DFT results

[r2SCAN] antiperovskite Mg3SbN: theoretical density = 4.23 g/cm^3, energy relative to competing phases = -37 meV atom⁻¹, cohesive energy Ec = 3.25 eV per atom